Relaxed structures from a DFT study of Ga on Hf's site near the interface of amorphous HfO2 on amorphous In3GaZn2O8

They can include metastable forms and reference structures, such as a clean host or a free molecule. Learned potentials proposed many of the starting structures, and made any amorphous part.

A periodic cell (Ga11Hf39In30O160Zn20, charge -1), relaxed in HSE06:
260
Lattice="11 0 0 0 11 0 0 0 26.6804" pbc="T T T"
O 4.351 5.789 0.32
In 1.719 9.245 0.259
O 5.044 0.038 0.526
O 3.477 8.295 0.713
Ga 0.833 4.078 0.756
O 10.512 5.402 0.926
In 9.64 1.825 0.953
Zn 5.066 1.892 1.105
O 0.406 7.792 1.116
O 7.036 5.312 1.425
Zn 6.901 7.398 1.417
O 7.427 9.678 1.468
O 8.854 7.359 1.569
In 9.607 9.403 1.789
In 1.911 0.942 1.915
O 0.611 2.59 1.922
In 4.853 9.524 1.946
O 0.697 10.22 1.894
O 1.941 5.072 1.966
In 3.657 6.535 2.092
Zn 7.214 0.42 2.295
O 3.562 2.155 2.441
Zn 5.936 4.136 2.43
In 8.898 5.273 2.354
Ga 0.727 6.464 2.399
O 9.235 0.416 2.486
O 6.449 2.291 2.512
O 9.175 3.211 2.771
O 5.374 7.632 2.756
O 3.107 10.411 2.917
Zn 3.019 3.827 3.267
O 2.114 7.368 3.257
O 4.603 5.041 3.431
O 5.756 10.71 3.545
O 10.487 5.986 3.658
In 1.518 9.258 3.689
Zn 4.192 0.841 3.857
O 10.24 9.098 3.88
Zn 7.767 2.44 3.975
In 0.001 3.332 4.007
O 7.884 5.619 4.241
O 0.639 1.271 4.335
In 9.921 0.108 4.537
In 5.742 6.573 4.66
In 9.213 7.388 4.667
O 1.842 3.995 4.753
O 7.987 0.67 4.94
O 7.254 8.09 4.862
In 6.598 9.926 5.314
O 3.442 1.288 5.521
O 9.787 3.66 5.635
O 7.049 3.083 5.688
O 3.802 6.893 5.672
O 1.813 9.283 5.739
Ga 8.067 4.645 5.853
In 2.58 5.249 6.231
In 1.502 1.074 6.278
O 6.292 5.504 6.348
O 4.708 9.685 6.318
Ga 3.314 8.45 6.518
O 10.621 10.985 6.545
O 9.875 7.895 6.551
Ga 4.231 0.375 6.932
Zn 5.486 3.574 6.892
In 7.594 1.399 6.952
Zn 0.3 9.125 6.997
O 7.411 10.334 7.191
O 5.539 1.551 7.402
O 8.792 5.282 7.445
O 3.813 4.251 7.505
O 1 5.477 7.494
In 10.555 3.934 7.657
O 2.705 0.241 7.919
O 0.829 2.211 7.938
Ga 9.115 7.017 7.936
O 9.06 2.26 8.06
Zn 6.321 6.024 8.175
O 2.769 8.078 8.24
In 10.279 0.525 8.587
O 7.501 7.53 8.723
O 6.298 4.044 8.805
O 0.465 9.717 8.883
Zn 1.453 6.677 9.011
In 7.009 9.652 9.085
O 10.378 6.98 9.278
Zn 5.399 1.301 9.43
Zn 2.094 1.891 9.393
In 2.602 9.747 9.546
In 4.254 4.442 9.563
O 4.985 10.372 9.555
O 7.274 1.178 9.701
In 7.993 3.313 9.721
O 9.028 9.992 9.74
O 10.003 4.181 9.751
O 5.23 6.381 9.83
O 3.955 2.429 9.895
O 2.618 5.618 10.29
Ga 10.492 8.752 10.286
O 10.418 1.132 10.539
Ga 9.759 5.856 10.74
O 2.283 0.416 10.756
O 1.268 7.975 10.753
In 6.982 7.029 10.964
O 7.971 5.226 11.113
O 6.619 9.047 11.132
In 3.76 7.126 11.188
In 8.5 0.53 11.257
O 1.636 2.945 11.253
O 9.13 7.619 11.319
In 10.582 2.985 11.55
O 3.556 9.108 11.493
Ga 5.137 10.093 11.538
O 8.48 2.655 11.72
Zn 0.754 0.336 11.917
In 3.54 1.896 11.94
O 3.995 4.046 12.131
O 10.811 5.15 12.105
O 5.399 0.85 12.209
In 1.974 4.777 12.201
O 10.792 9.63 12.156
O 5.451 6.718 12.539
Zn 8.008 4.159 12.855
In 1.266 8.188 12.853
O 8.031 10.642 13.021
In 9.117 8.722 13.099
O 10.801 1.522 13.167
O 2.692 6.58 13.163
Ga 4.984 5.066 13.255
O 2.57 1.002 13.568
O 5.16 9.818 13.656
O 6.369 4.012 13.759
O 10.672 7.305 13.846
Zn 5.86 8.015 14.009
O 1.066 4.073 14.053
Ga 10.706 5.465 14.139
Hf 6.351 0.37 14.211
O 7.726 7.753 14.16
Zn 3.315 10.334 14.333
O 9.092 4.576 14.384
Zn 9.809 0.68 14.725
Hf 1.153 2.099 14.684
O 2.188 8.699 14.712
O 4.398 5.297 14.992
O 5.243 1.907 15.091
O 8.074 0.452 15.381
Hf 3.159 6.924 15.407
O 0.52 10.954 15.381
Zn 8.401 6.702 15.573
O 10.438 2.394 15.702
O 4.907 7.942 15.707
Hf 5.877 3.897 15.759
O 10.152 5.91 16.148
O 2.486 2.368 16.183
O 1.893 5.673 16.228
O 5.857 10.734 16.164
O 3.132 10.714 16.28
O 7.537 2.829 16.388
Hf 9.324 3.905 16.392
O 6.989 5.467 16.37
Hf 1.388 9.733 16.686
Hf 4.347 1.214 16.821
O 7.68 7.934 17.073
Hf 5.842 8.93 17.21
Hf 7.816 0.949 17.311
O 4.68 3.407 17.308
O 2.551 7.94 17.358
O 10.816 8.27 17.364
O 0.147 4.113 17.62
Hf 0.646 6.357 17.615
O 9.51 10.703 17.651
Hf 2.057 3.387 17.847
O 8.691 4.698 18.18
O 5.963 1.292 18.296
O 9.249 2.084 18.283
Hf 7.118 6.036 18.332
Hf 9.079 8.829 18.335
O 5.335 7.406 18.452
O 4.533 9.917 18.537
O 7.253 10.048 18.517
O 1.313 10.697 18.479
O 3.375 1.928 18.651
O 2.205 5.132 18.852
O 0.925 2.177 19.108
Hf 10.513 0.597 19.22
O 6.012 4.808 19.295
Hf 3.6 8.176 19.343
Hf 5.248 3.009 19.419
Hf 10.078 3.693 19.438
O 10.709 5.88 19.526
O 8.382 7.209 19.499
O 1.503 7.748 19.806
O 10.043 9.521 19.995
Hf 5.929 10.731 20.027
Hf 2.513 0.718 20.067
O 6.825 2.441 20.507
O 4.526 1.067 20.709
O 9.851 1.959 20.713
O 8.704 4.52 20.711
Hf 1.536 5.807 20.659
O 3.646 6.628 20.68
O 2.744 9.746 20.733
O 5.125 9.091 20.936
O 0.666 0.221 20.999
O 4.334 3.715 21.148
O 0.457 4.019 21.088
Hf 9.319 6.352 21.134
Hf 0.73 9.108 21.193
O 7.365 10.678 21.382
O 2.319 1.962 21.71
O 0.102 7.003 21.921
Hf 7.491 3.499 21.98
Hf 0.335 2.172 22.074
O 8.061 7.623 22.1
Hf 4.406 5.517 22.212
O 6.423 5.228 22.382
Hf 4.163 2.174 22.641
O 2.279 5.653 22.553
Hf 3.928 9.162 22.572
Hf 8.223 9.539 22.657
O 1.982 8.584 22.823
O 10.235 9.431 22.801
O 4.212 0.06 23.116
O 8.864 5.368 23.077
O 6.203 2.376 23.261
O 8.894 2.633 23.277
O 4.819 7.391 23.282
O 4.052 4.069 23.633
O 0.616 0.689 23.729
O 0.427 3.258 23.833
Hf 7.275 6.599 23.79
Hf 1.355 6.891 23.815
O 7.296 8.659 24.266
O 8.624 10.925 24.254
Hf 9.722 4.228 24.547
O 3.217 1.849 24.563
Hf 7.545 1.717 24.667
Hf 10.522 10.267 24.685
O 3.763 9.223 24.846
O 6.145 0.208 24.94
O 10.945 5.925 24.913
O 5.773 5.817 25
O 2.817 6.329 25.052
O 0.595 8.524 25.24
Hf 4.137 0.137 25.253
Hf 1.177 1.919 25.26
O 8.049 3.515 25.492
O 8.426 6.257 25.48
Hf 3.853 4.356 25.596
Hf 4.502 7.41 25.571
Hf 7.306 9.906 26.069
O 10.854 0.59 26.197
O 10.599 3.137 26.22
O 9.308 9.162 26.221
O 2.17 3.527 26.285
Zn 6.766 4.699 26.299
O 5.267 3.209 26.413
Hf 10.033 7.12 26.36
O 2.384 0.302 26.503
O 7.957 0.973 26.63
O 6.048 8.321 26.559

A periodic cell (Ga11Hf39In30O160Zn20, charge -1), relaxed in HSE06:
260
Lattice="11 0 0 0 11 0 0 0 26.6804" pbc="T T T"
O 4.331 5.784 0.32
In 1.712 9.245 0.254
O 5.027 0.041 0.535
O 3.47 8.293 0.718
Ga 0.837 4.078 0.751
O 10.514 5.401 0.919
In 9.641 1.827 0.953
Zn 5.065 1.898 1.107
O 0.4 7.796 1.118
O 7.03 5.318 1.432
Zn 6.902 7.405 1.415
O 7.421 9.672 1.467
O 8.855 7.362 1.574
In 9.61 9.404 1.788
In 1.913 0.946 1.927
O 0.611 2.593 1.916
O 0.702 10.222 1.894
O 1.94 5.072 1.966
In 4.851 9.529 1.957
In 3.659 6.536 2.099
Zn 7.215 0.423 2.287
O 3.565 2.16 2.446
Zn 5.94 4.143 2.45
In 8.899 5.281 2.352
Ga 0.729 6.467 2.396
O 9.236 0.416 2.482
O 6.451 2.299 2.509
O 9.18 3.219 2.768
O 5.375 7.637 2.756
O 3.113 10.417 2.929
Zn 3.026 3.83 3.272
O 2.114 7.369 3.26
O 4.605 5.051 3.442
O 5.768 10.719 3.549
O 10.491 5.991 3.656
In 1.522 9.261 3.69
Zn 4.202 0.847 3.867
O 10.248 9.112 3.881
Zn 7.773 2.451 3.97
In 0.011 3.35 4.005
O 7.892 5.644 4.238
O 0.661 1.284 4.321
In 9.936 0.127 4.531
In 5.754 6.6 4.665
In 9.222 7.404 4.666
O 1.852 4.008 4.758
O 8.004 0.696 4.942
O 7.265 8.118 4.866
In 6.62 9.958 5.328
O 3.47 1.309 5.533
O 9.8 3.68 5.632
O 7.063 3.114 5.678
O 3.814 6.925 5.671
O 1.827 9.316 5.738
Ga 8.089 4.669 5.849
In 2.598 5.271 6.228
In 1.525 1.091 6.27
O 4.73 9.716 6.33
O 6.315 5.535 6.351
O 10.634 0.023 6.538
O 9.894 7.923 6.544
Ga 3.331 8.486 6.517
Zn 5.512 3.61 6.894
Ga 4.261 0.407 6.956
In 7.625 1.446 6.953
Zn 0.306 9.165 6.991
O 7.437 10.382 7.203
O 5.57 1.591 7.409
O 8.82 5.312 7.438
O 3.84 4.285 7.503
O 1.015 5.504 7.485
In 10.571 3.961 7.663
O 2.727 0.265 7.928
O 0.853 2.24 7.923
Ga 9.152 7.04 7.936
O 9.083 2.312 8.066
Zn 6.356 6.064 8.176
O 2.782 8.115 8.237
In 10.295 0.584 8.585
O 7.542 7.559 8.725
O 6.338 4.098 8.816
O 0.462 9.765 8.874
Zn 1.47 6.713 8.992
In 7.047 9.661 9.088
O 10.413 7.025 9.278
Zn 5.452 1.36 9.44
Zn 2.123 1.932 9.38
In 2.588 9.773 9.549
O 5.065 10.43 9.541
In 4.299 4.478 9.56
O 9.035 10.066 9.748
O 7.316 1.316 9.763
In 8.026 3.387 9.78
O 10.031 4.236 9.772
O 5.266 6.426 9.831
O 3.985 2.465 9.889
O 2.658 5.665 10.257
Ga 10.493 8.807 10.278
O 10.439 1.206 10.536
O 1.296 8.044 10.737
O 2.304 0.45 10.751
Ga 9.811 5.913 10.768
In 7.002 7.053 10.988
O 6.642 9.067 11.143
O 1.669 2.978 11.196
O 8.024 5.28 11.167
In 3.78 7.177 11.169
In 8.54 0.616 11.282
O 9.161 7.674 11.311
O 3.597 9.159 11.456
Ga 5.173 10.142 11.509
In 10.633 3.046 11.588
O 8.544 2.747 11.814
Zn 0.767 0.371 11.893
In 3.556 1.928 11.933
O 4.05 4.076 12.122
In 2.032 4.803 12.14
O 10.898 5.235 12.12
O 10.786 9.679 12.133
O 5.417 0.89 12.205
O 5.438 6.747 12.543
In 1.24 8.23 12.833
Zn 8.138 4.282 12.959
O 8.034 10.69 13.013
O 2.682 6.631 13.121
In 9.113 8.769 13.098
O 10.816 1.519 13.164
Ga 4.996 5.101 13.281
O 2.587 1.044 13.57
O 5.167 9.864 13.652
O 6.443 4.127 13.792
O 1.164 4.001 13.95
O 10.655 7.388 13.886
Zn 5.833 8.058 13.988
O 7.696 7.787 14.118
Hf 6.357 0.399 14.203
Ga 10.978 5.559 14.232
Zn 3.334 10.386 14.323
O 9.269 4.795 14.473
Zn 9.787 0.745 14.726
Hf 1.151 2.109 14.685
O 2.204 8.771 14.658
O 4.312 5.292 15.008
O 5.224 1.93 15.072
Hf 3.077 6.972 15.345
O 8.071 0.424 15.386
O 0.492 10.986 15.411
Zn 8.366 6.724 15.511
O 10.398 2.474 15.646
O 1.333 5.984 15.719
O 4.846 7.978 15.662
Hf 5.862 3.889 15.759
O 2.45 2.415 16.226
O 5.848 10.767 16.175
O 3.12 10.74 16.284
O 7.526 2.81 16.362
Hf 9.271 3.967 16.437
O 6.994 5.434 16.368
O 9.83 6.047 16.584
Hf 1.367 9.746 16.66
Hf 4.351 1.228 16.83
O 7.606 7.947 17.055
Hf 5.793 8.925 17.181
Hf 7.794 0.923 17.312
O 4.718 3.376 17.327
O 2.5 7.809 17.265
O 10.826 8.35 17.379
O 0.093 4.082 17.61
Hf 0.552 6.412 17.584
O 9.469 10.668 17.654
Hf 1.973 3.298 17.925
O 5.95 1.271 18.321
O 9.236 2.017 18.304
O 8.548 4.537 18.288
Hf 7.09 6.011 18.322
Hf 9.033 8.793 18.305
O 5.294 7.387 18.414
O 4.481 9.89 18.53
O 7.216 10.025 18.517
O 1.296 10.668 18.479
O 3.362 1.903 18.671
O 2.155 5.161 18.691
O 0.884 2.109 19.144
Hf 10.472 0.531 19.239
O 5.95 4.84 19.327
Hf 3.597 8.133 19.349
Hf 5.25 3.01 19.428
Hf 10.014 3.64 19.451
O 10.668 5.865 19.519
O 8.344 7.176 19.484
O 1.492 7.726 19.766
O 10.004 9.476 19.991
Hf 5.894 10.682 20.016
Hf 2.502 0.663 20.066
O 6.822 2.471 20.52
Hf 1.513 5.776 20.603
O 3.617 6.555 20.631
O 4.519 1.03 20.716
O 9.831 1.916 20.738
O 2.723 9.705 20.739
O 8.739 4.49 20.791
O 5.081 9.025 20.911
O 0.649 0.173 21.006
O 0.496 3.976 21.031
O 4.298 3.684 21.144
Hf 9.297 6.348 21.124
Hf 0.706 9.07 21.183
O 7.316 10.651 21.383
O 2.313 1.911 21.706
O 0.093 6.981 21.89
Hf 7.466 3.5 22.016
Hf 0.338 2.144 22.064
O 8.038 7.617 22.098
Hf 4.379 5.492 22.2
O 6.398 5.223 22.391
O 2.251 5.639 22.515
Hf 4.154 2.144 22.637
Hf 3.902 9.143 22.575
Hf 8.205 9.531 22.656
O 1.959 8.562 22.821
O 10.218 9.41 22.799
O 4.212 0.034 23.119
O 8.842 5.375 23.108
O 6.183 2.363 23.279
O 8.87 2.626 23.302
O 4.781 7.374 23.271
O 4.029 4.053 23.623
O 0.609 0.675 23.725
O 0.414 3.243 23.815
Hf 7.26 6.597 23.798
Hf 1.344 6.863 23.8
O 7.277 8.656 24.262
O 8.611 10.919 24.255
Hf 9.714 4.211 24.549
O 3.207 1.828 24.554
Hf 7.53 1.712 24.688
Hf 10.511 10.255 24.68
O 10.93 5.915 24.906
O 3.738 9.211 24.852
O 6.135 0.198 24.952
O 5.755 5.81 25.003
O 2.806 6.31 25.035
O 0.584 8.512 25.238
Hf 4.127 0.124 25.259
Hf 1.17 1.907 25.256
O 8.045 3.513 25.513
O 8.402 6.279 25.5
Hf 3.853 4.347 25.588
Hf 4.482 7.401 25.579
Hf 7.302 9.895 26.069
O 10.844 0.582 26.189
O 10.602 3.132 26.214
O 9.302 9.16 26.22
O 2.168 3.519 26.275
Zn 6.762 4.705 26.307
O 5.268 3.199 26.399
Hf 10.029 7.117 26.356
O 2.374 0.303 26.503
O 7.951 0.967 26.641
O 6.038 8.314 26.552

A periodic cell (Ga11Hf39In30O160Zn20, net moment 1 μB), relaxed in HSE06:
260
Lattice="11 0 0 0 11 0 0 0 26.6804" pbc="T T T"
O 4.345 5.777 0.316
In 1.722 9.238 0.262
O 5.052 0.022 0.524
O 3.483 8.284 0.711
Ga 0.834 4.069 0.752
O 10.512 5.389 0.911
In 9.639 1.816 0.952
Zn 5.078 1.878 1.111
O 0.41 7.779 1.109
O 7.038 5.3 1.42
Zn 6.903 7.386 1.417
O 8.857 7.351 1.55
O 7.432 9.674 1.468
In 9.614 9.393 1.788
In 1.911 0.937 1.936
O 0.61 2.581 1.911
O 0.705 10.208 1.894
O 1.944 5.064 1.961
In 4.856 9.519 1.959
In 3.665 6.524 2.097
Zn 7.223 0.402 2.332
O 3.571 2.145 2.444
Zn 5.948 4.129 2.447
In 8.903 5.271 2.35
Ga 0.737 6.458 2.398
O 9.243 0.407 2.481
O 6.461 2.283 2.507
O 9.186 3.21 2.764
O 5.382 7.625 2.753
O 3.116 10.405 2.924
Zn 3.031 3.818 3.269
O 2.122 7.363 3.256
O 4.611 5.039 3.436
O 5.765 10.699 3.561
O 10.491 5.986 3.65
In 1.526 9.251 3.694
Zn 4.203 0.835 3.868
O 10.249 9.097 3.878
Zn 7.782 2.45 3.969
In 0.013 3.333 4.006
O 7.893 5.63 4.235
O 0.667 1.266 4.315
In 9.938 0.113 4.528
In 5.754 6.584 4.666
In 9.224 7.391 4.672
O 1.853 3.996 4.752
O 8.003 0.68 4.934
O 7.266 8.101 4.871
In 6.621 9.938 5.34
O 3.469 1.295 5.535
O 9.795 3.656 5.63
O 7.059 3.102 5.674
O 3.813 6.907 5.673
O 1.832 9.307 5.743
Ga 8.088 4.657 5.848
In 2.595 5.253 6.228
In 1.525 1.073 6.269
O 4.733 9.699 6.343
O 6.317 5.521 6.354
O 10.633 0.007 6.535
Ga 3.333 8.468 6.52
O 9.896 7.907 6.55
In 7.628 1.437 6.938
Zn 5.512 3.598 6.892
Ga 4.263 0.395 6.953
Zn 0.307 9.151 6.99
O 7.443 10.374 7.211
O 5.574 1.576 7.412
O 8.823 5.295 7.438
O 3.839 4.267 7.502
O 1.012 5.477 7.49
In 10.562 3.939 7.664
O 2.733 0.255 7.935
O 0.845 2.219 7.923
Ga 9.154 7.021 7.939
O 9.07 2.296 8.076
Zn 6.355 6.052 8.177
O 2.781 8.096 8.24
In 10.282 0.565 8.578
O 7.543 7.539 8.734
O 6.338 4.089 8.825
O 0.457 9.751 8.876
Zn 1.468 6.691 8.988
In 7.048 9.636 9.092
O 10.413 7.004 9.286
Zn 5.456 1.34 9.433
Zn 2.136 1.908 9.36
In 2.587 9.753 9.549
In 4.302 4.463 9.554
O 5.079 10.409 9.561
O 7.31 1.315 9.807
In 8.014 3.366 9.804
O 10.017 4.221 9.786
O 5.26 6.42 9.835
O 9.028 10.049 9.754
O 3.989 2.448 9.888
O 2.657 5.641 10.26
Ga 10.486 8.788 10.272
O 10.423 1.189 10.529
O 2.306 0.432 10.747
O 1.306 8.031 10.736
Ga 9.797 5.893 10.775
In 6.986 7.033 10.996
O 1.668 2.955 11.194
O 8.011 5.259 11.2
In 3.761 7.168 11.165
O 6.667 9.057 11.172
In 8.539 0.587 11.3
O 9.151 7.646 11.31
O 3.6 9.149 11.472
Ga 5.185 10.121 11.522
In 10.632 3.021 11.574
Zn 0.752 0.337 11.851
In 3.558 1.904 11.921
O 8.549 2.732 11.859
O 4.062 4.047 12.135
In 2.043 4.771 12.134
O 10.892 5.214 12.133
O 10.764 9.656 12.119
O 5.43 0.88 12.227
O 5.407 6.736 12.553
In 1.22 8.224 12.825
Zn 8.127 4.268 12.989
O 10.835 1.485 13.142
O 2.639 6.606 13.131
In 9.092 8.725 13.099
O 8.079 10.684 13.069
Ga 4.986 5.089 13.293
O 2.621 1.018 13.574
O 5.187 9.851 13.655
O 6.451 4.179 13.872
O 10.634 7.377 13.885
O 1.173 3.973 13.954
Zn 5.82 8.037 14.004
O 7.681 7.733 14.129
Hf 6.344 0.423 14.199
Ga 10.991 5.542 14.166
Zn 3.346 10.342 14.304
O 9.284 4.812 14.538
Hf 1.169 2.064 14.649
O 2.188 8.757 14.646
Zn 9.77 0.679 14.659
O 4.248 5.274 15.007
O 5.234 1.96 15.114
Hf 3.03 6.956 15.332
O 8.042 0.549 15.395
O 0.468 10.937 15.379
Zn 8.283 6.663 15.55
O 10.413 2.403 15.616
O 1.224 6.011 15.721
O 4.795 7.971 15.671
Hf 5.802 3.937 15.819
O 5.829 10.765 16.149
O 2.444 2.354 16.213
O 3.12 10.7 16.27
O 7.51 2.913 16.435
Hf 9.343 3.865 16.408
O 6.825 5.544 16.424
Hf 1.354 9.736 16.646
Hf 4.314 1.213 16.819
O 9.687 6.004 16.797
O 7.575 8.017 17.047
O 2.449 7.779 17.247
Hf 5.752 8.97 17.155
Hf 7.787 0.982 17.323
O 4.57 3.439 17.354
O 10.8 8.348 17.368
O 0.171 4.096 17.569
Hf 0.611 6.439 17.64
O 9.451 10.73 17.665
Hf 2.075 3.323 17.894
O 8.666 4.728 18.197
O 5.928 1.309 18.282
O 9.259 2.136 18.253
Hf 6.995 6.15 18.337
Hf 9.022 8.834 18.302
O 5.296 7.419 18.443
O 4.467 9.911 18.526
O 7.201 10.075 18.513
O 1.289 10.693 18.461
O 3.366 1.867 18.665
O 2.174 5.199 18.698
O 0.918 2.163 19.124
Hf 10.499 0.574 19.216
O 6.042 4.79 19.282
Hf 5.242 2.999 19.438
Hf 3.599 8.167 19.403
Hf 10.152 3.676 19.453
O 10.701 5.856 19.526
O 8.352 7.22 19.484
O 1.497 7.732 19.75
O 10.015 9.513 19.97
Hf 5.896 10.698 20.023
Hf 2.503 0.675 20.08
O 6.825 2.433 20.502
Hf 1.544 5.794 20.631
O 4.519 1.045 20.716
O 9.862 1.951 20.703
O 8.731 4.478 20.682
O 3.633 6.57 20.651
O 2.712 9.715 20.741
O 5.062 9.034 20.9
O 0.644 0.19 20.996
O 0.523 3.989 21.049
O 4.302 3.702 21.134
Hf 9.3 6.332 21.113
Hf 0.691 9.084 21.186
O 7.303 10.629 21.396
O 2.313 1.92 21.716
O 0.101 6.981 21.874
Hf 7.508 3.486 21.98
Hf 0.337 2.133 22.09
O 8.056 7.6 22.095
Hf 4.398 5.497 22.231
O 6.418 5.206 22.368
O 2.267 5.644 22.531
Hf 4.164 2.15 22.645
Hf 3.901 9.144 22.596
Hf 8.21 9.514 22.663
O 1.962 8.566 22.815
O 10.229 9.405 22.788
O 8.861 5.332 23.045
O 4.209 0.04 23.115
O 6.205 2.362 23.244
O 8.905 2.607 23.269
O 4.798 7.375 23.263
O 4.045 4.049 23.629
O 0.612 0.673 23.721
O 0.433 3.244 23.821
Hf 7.279 6.574 23.789
Hf 1.355 6.87 23.817
O 8.624 10.904 24.241
O 7.29 8.633 24.262
Hf 9.722 4.213 24.545
O 3.219 1.83 24.559
Hf 7.546 1.697 24.659
Hf 10.519 10.246 24.686
O 3.757 9.207 24.841
O 6.144 0.193 24.933
O 10.944 5.908 24.898
O 5.769 5.805 24.991
O 2.819 6.312 25.037
O 0.596 8.506 25.236
Hf 4.137 0.123 25.262
Hf 1.177 1.9 25.263
O 8.037 3.505 25.467
O 8.439 6.228 25.457
Hf 3.852 4.338 25.599
Hf 4.503 7.396 25.583
Hf 7.305 9.898 26.075
O 10.856 0.567 26.188
O 10.596 3.119 26.207
O 9.306 9.148 26.21
O 2.165 3.514 26.276
Zn 6.76 4.678 26.3
O 5.264 3.19 26.406
Hf 10.036 7.108 26.356
O 2.387 0.295 26.504
O 7.966 0.963 26.611
O 6.054 8.305 26.553
